DFT results

PBEsol+SOC gives SnWS2Se2 (C2/m) a density of states within about 0.2 eV of the Fermi level of 0.424 states/eV per atom.

vdW-DF2 predicts that trigonal Ga3BN2P2 (No. 156) has a density of states within about 0.2 eV of the Fermi level of 0.061 states/eV per atom.

DFT-PBEsol gives monoclinic Ga3Al2N4Sb (No. 8) (under biaxial strain of +1% in the (001) plane) a density of states within about 0.2 eV of the Fermi level of 0.169 states/eV per atom and a mean in-plane stress, positive in tension of 2.020 GPa.

DFT-PBEsol predicts that rhombohedral tantalum tungsten carbide (TaW2C2) (No. 166) has a density of states within about 0.2 eV of the Fermi level of 0.368 states/eV per atom.

MS-B86bl predicts that rhombohedral tungsten thallium fluoride (WTlF6) (No. 148) has a density of states within about 0.2 eV of the Fermi level of 2.024 states/eV per atom.

DFT-HSE06 predicts that BaMn2PSb (I4mm) (on the lattice of BaMn2PAs) has a density of states within about 0.2 eV of the Fermi level of 0.317 states/eV per atom, a spin polarisation near the Fermi level of -23.92 % and a largest spin moment on one atom of 2.572 μB.

DFT-HSE06 gives orthorhombic lead mercury telluride (PbHgTe2) (No. 38) (under 4 GPa pressure) a density of states within about 0.2 eV of the Fermi level of 0.318 states/eV per atom and a mean Fermi velocity of 5.312 10⁵ m/s.

DFT (LDA) gives a two-dimensional (2D) nanosheet of TaMoS2Se2 (uniaxial Δa/a0 = +2%, with a the shortest lattice vector) a density of states within about 0.2 eV of the Fermi level of 0.526 states/eV per atom.

GAM gives trigonal titanium gold boride (TiAuB) (No. 164) a density of states within about 0.2 eV of the Fermi level of 0.511 states/eV per atom.

DFT-r2SCAN gives tetragonal Ir-Ni compound Ir5Ni3 (No. 119) (under biaxial strain of -1.6% in the (001) plane) a density of states within about 0.2 eV of the Fermi level of 1.459 states/eV per atom, an energy relative to the unstrained cell of 9.480 meV/atom and a mean in-plane stress, positive in tension of -7.764 GPa.

vdW-DF3-opt1 predicts that monoclinic Au-Ni-In compound Au3Ni4In2 (No. 12) (under biaxial strain of -2% in the (001) plane) has a density of states within about 0.2 eV of the Fermi level of 0.445 states/eV per atom.

TM gives tetragonal yttrium titanium nitride (YTi2N3) (No. 139) (remark: doubtful: the average over energy may be far from the value at the Fermi level itself, and can even change the other way) a density of states within about 0.2 eV of the Fermi level of 0.404 states/eV per atom.